thermal ALD of Ni2Al3 on its own Al-terminated (10-11) surface, Ni(iPr-amd)2 then Al(CH3)3 then H2, doses: 10 Pa for 2 s then 100 Pa for 10 s then 100 Pa for 10 s, with 5 s purges, iPr-amd: N,N'-diisopropylacetamidinate
functional: a mean-field microkinetic model on RPBE//rev-vdW-DF2 (worse than guessing on published processes)
remark: this model missed its lab check; the precursor already loosens a ligand as it lands; the model has no sink for the precursor's carbon, so any that stays limits growth; saturation is unsure, as dense layers rebuild the surface; the cycles deposit an excess of the co-reactant's metal, with solid C favoured; the co-reactant alone keeps depositing its own metal
net Al growth per cycle (400 °C): 26 atoms/nm²
net Ni growth per cycle (400 °C): 0.00 atoms/nm²